Computed values

amorphous In-Ga-Zn oxide (In:Ga:Zn = 2:1:2), O atom (bonded to 1 In and 2 Zn; to 1 In, 1 Ga and 2 Zn without the defect; 3.90 Å from the defect) at an O vacancy (charge +2; the missing O was bonded to 2 In and 1 Zn; nearest metals In at 2.1 Å, In at 2.4 Å, Zn at 2.7 Å, Ga at 3.1 Å and Zn at 3.4 Å)
functional: DFT (r2SCAN)
remark: not checked against measurements; a learned potential made the glass; without the cell's charged background, about 0.2 eV higher per unit of positive charge; with the core hole its sign may differ
O 1s XPS binding energy shift (initial-state approximation) referenced to the mean of all O sites in the defect-free film: -0.43 eV
O 1s binding energy shift without final-state effects, relative to the same atom in the absence of the defect: -0.49 eV

third intermediate in the aqueous cleavage of the Si-N bond of Si(NH2)2F-NHSiH3 (a cluster model of silicon nitride) by water (helped by F⁻), 3 further explicit waters, etchant at 1 mol/L, associative path; at this point: adduct
functional: ωB97M-V/SMD//B3LYP-D4
Wiberg bond index of the Si–N bond to the leaving group: 0.37
q_IAO(central Si): 1.80 e
IAO-derived partial atomic charge on the N being displaced: -0.93 e
Wiberg bond index of the newly formed Si–O bond: 0.94

SiH₄ on Br-precovered Mo(110) (3.6 Br/nm²), periodic surface cell of 1.12 square nanometres
functional: rev-vdW-DF2
remark: an adsorbed state may be short-lived; it may split as it lands
nearest surface Mo distance from adsorbate Si: 2.51 Å
nearest surface Mo distance from adsorbate H: 1.81 Å
longest Si-H bond length in the adsorbate: 1.78 Å

HfZrO4 (space group Cmmm), interstitial N, in the growth that favours it most, with chemical potentials relative to the elements of -1.03 eV for N
functional: r²SCAN with HSE06 band edges
remark: a lower state may be missing; not checked against measurements
defect formation energy at the valence band maximum (q = +3): 0.85 eV
defect formation energy at the valence band maximum (q = +2): 2.17 eV
defect formation energy at the valence band maximum (q = +1): 3.75 eV
defect formation energy at the valence band maximum (q = 0): 5.58 eV
defect formation energy at the valence band maximum (q = -1): 7.58 eV
defect formation energy at the valence band maximum (q = -2): 11.42 eV

V_O in amorphous In-Ga-Zn-O (In:Ga:Zn = 3:2:1 at. ratio), O site with 2 In + 1 Ga neighbours, averaged over 3 sites
functional: hybrid DFT (HSE06)
remark: a learned potential made the glass; not checked against measurements; the RPA puts such levels lower in energy; some of its traps are shallow in r2SCAN, and may ionise in a larger cell
(2+/0) thermodynamic transition level below the conduction band edge: -0.28 eV
E_C − ε(+2/0) after any downhill hop in each charge state: -0.30 eV
E_c − E_t(+2/0), both charges kept at one site: -0.22 eV

organosilicate glass (SiCOH) with two methyl groups to three Si (modelled as Si27C18O45H54), one NH3 molecule, at one cell's lowest site, centred 2.11 Å from the nearest atom of the undisturbed glass, closest contact H to H 2.22 Å, at rest
functional: r²SCAN+rVV10
remark: the glass is a bond-switching model
molecular Bader charge: 0.01 e
max. bond length (molecule): 1.021 Å
maximum atomic displacement of the glass: 0.55 Å
strain energy stored in the glass: 0.04 eV

gaseous Ru(acac)2(CO)2, acac: acetylacetonato
functional: PBE0-D3(BJ)
closest Ru-O separation between the central atom and its ligands: 2.045 Å
longest Ru-O bond length, centre to ligand: 2.058 Å
R(Ru-C), central atom-ligand: 1.863 Å
partial charge on the central Ru from IAO population analysis: 0.92 e
QTAIM charge on the central Ru: 1.40 e

gaseous PbS2⁻, doublet, anion of: lead disulfide
functional: ωB97X-D3(BJ)
zero-point energy: 0.050 eV